The V_O-H_i associate in indium gallium zinc oxide (InGaZnO4) (P2/m) (Ga and Zn ordered in rows, charge +1, Cs symmetry, local vibrational mode: the highest of 3, mainly a stretch of Ga-H) was studied in r²SCAN, where its proportion of the vibrational mode's kinetic energy localised on the hydrogen of the defect equals 0.97.

Within r²SCAN, a H_i center in molybdenite (MoS2) (P6_3/mmc) (2H polytype, at the measured lattice, charge +1, C3v symmetry, local vibrational mode: the 2nd highest of 2, a bend or wag of H across its bond to S, 2-fold degenerate) is found to have a proportion of the vibrational mode's kinetic energy localised on the hydrogen of the defect of 0.69 and a fractional contribution to the kinetic energy of the mode from one sulfur atom located 1.36 Å from the defect hydrogen of 0.26.

An O_i center in cubic diamond (C) (charge 0, C2 symmetry, local vibrational mode: the highest of 2 found about its light atoms, an asymmetric C-O-C stretch) was studied in r²SCAN, where its proportion of the vibrational mode's kinetic energy localised on the oxygen of the defect equals 0.60, its squared amplitude of the normalized mass-weighted eigenvector on a C atom 1.26 Å from the defect O equals 0.21, its squared amplitude of the normalized mass-weighted eigenvector on a C atom 1.27 Å from the defect O equals 0.17 and its displacement angle θ relative to ⟨111⟩ (defect O) equals 1 °.

The Ti_Si-H_i associate in β-Si3N4 (P6_3/m) (charge -2, Cs symmetry, local vibrational mode: the 7th highest of 7, mostly of atoms other than the defect's H, in a phonon gap) was studied in r²SCAN, where its fraction of the mode's kinetic energy on an N atom 2.14 Å from the defect's H (larger fraction of 2 such atoms) equals 0.13, its mode kinetic energy fraction on N at 2.14 Å from the defect H atom (lower value of 2 such neighbors) equals 0.12, its squared amplitude of the normalized mass-weighted eigenvector on a Si atom 1.75 Å from the defect H equals 0.10, its squared amplitude of the normalized mass-weighted eigenvector on a Si atom 1.74 Å from the defect H equals 0.10, its fractional contribution of a nearby silicon atom to the kinetic energy of the mode (greater of 2 such contributions) equals 0.07 and its fraction of the mode's kinetic energy on a nearby Si atom (smaller contribution of 2 such atoms) equals 0.07.

The V_Si-H_i associate in α-quartz SiO2 (charge +1, C1 symmetry, local vibrational mode: the 3rd highest of 3 found about its light atoms, in a phonon gap) was studied in r²SCAN (remark: further local modes may be missing; may depend on the cell's size and k-points), where its fractional contribution to the kinetic energy of the mode from one oxygen atom located 0.96 Å from the defect hydrogen equals 0.43, its mode KE fraction on one nearby Si equals 0.39 and its proportion of the vibrational mode's kinetic energy localised on the hydrogen of the defect equals 0.10.

Within r²SCAN, Si on Hf's site next to interstitial O in monoclinic HfO2 (P21/c) (charge +1, at a 3-fold site of O, C1 symmetry, local vibrational mode: the only one, mainly a stretch of O-O) is found to have a proportion of the vibrational mode's kinetic energy localised on the oxygen of the defect of 0.49 and a modal KE fraction (O neighbor, 1.35 Å from defect O) of 0.49.

N on O's site next to Si on Al's site in α-Al2O3 (R-3c) (charge 0, C1 symmetry, local vibrational mode: the only one, mainly a stretch of Si-N) was studied in r²SCAN, where its proportion of the vibrational mode's kinetic energy localised on the nitrogen of the defect equals 0.74, its proportion of the vibrational mode's kinetic energy localised on the silicon of the defect equals 0.11 and its angle between the c axis and the displacement of the defect N atom equals 52 °.

The B_Si-C_i associate in Si-I (charge 0, C2v symmetry, local vibrational mode: the 2nd highest of 4) was studied in r²SCAN, where its proportion of the vibrational mode's kinetic energy localised on the carbon of the defect equals 0.80, its mode KE fraction on one Si at 1.87 Å from defect C (higher of 2 values) equals 0.10, its lower of the kinetic energy distribution (KED) fractions for the 2 silicon atoms 1.87 Å from the defect's carbon equals 0.10 and its displacement angle θ relative to ⟨110⟩ (defect C) equals 0 °.

The O_N-H_i associate in wurtzite GaN (charge 0, Cs symmetry, local vibrational mode: the 2nd highest of 4) was studied in r²SCAN, where its proportion of the vibrational mode's kinetic energy localised on the hydrogen of the defect equals 0.95, its proportion of the vibrational mode's kinetic energy localised on the oxygen of the defect equals 0.03 and its angle between the c axis and the displacement of the defect H atom equals 64 °.

Within r²SCAN, vanadium replacing silicon adjacent to hydrogen at an interstitial site in 4H-SiC (4H polytype, charge +1, C1 but nearly Cs symmetry, local vibrational mode: the 2nd highest of 2) (remark: may lie within the host's longitudinal optical band) is found to have a proportion of the vibrational mode's kinetic energy localised on the hydrogen of the defect of 0.39, a squared amplitude of the normalized mass-weighted eigenvector on a C atom 1.09 Å from the defect H of 0.33 and an angle between the c axis and the displacement of the defect H atom of 70 °.

Interstitial C in beta-Ga2O3 (C2/m) (charge 0, at a 3-fold site of O, C1 symmetry, local vibrational mode: the 2nd highest of 2, an asymmetric Ga-C-Ga stretch) was studied in r²SCAN, where its proportion of the vibrational mode's kinetic energy localised on the carbon of the defect equals 0.91, its squared amplitude of the normalized mass-weighted eigenvector on a Ga atom 1.94 Å from the defect C equals 0.04 and its squared amplitude of the normalized mass-weighted eigenvector on a Ga atom 1.98 Å from the defect C equals 0.02.

The Sc_Al-H_i associate in 2H-AlN (charge +1, Cs symmetry, local vibrational mode: the 2nd highest of 3, a bend or wag of H across its bond to N) was studied in r²SCAN, where its proportion of the vibrational mode's kinetic energy localised on the hydrogen of the defect equals 0.88 and its angle between the c axis and the displacement of the defect H atom equals 19 °.

Within r²SCAN, the F_O-N_O associate in bixbyite In2O3 (charge 0, C1 symmetry, local vibrational mode: the only one) is found to have a proportion of the vibrational mode's kinetic energy localised on the nitrogen of the defect of 0.81 and a displacement angle θ relative to ⟨100⟩ (defect N) of 23 °.

The P_Si-H_i associate in HfSiO4 (I4_1/amd) (charge -2, C1 symmetry, local vibrational mode: the highest of 2, mainly a stretch of Si-H) was studied in r²SCAN (remark: the structure may be metastable in r2SCAN), where its proportion of the vibrational mode's kinetic energy localised on the hydrogen of the defect equals 0.97 and its angle between the c axis and the displacement of the defect H atom equals 66 °.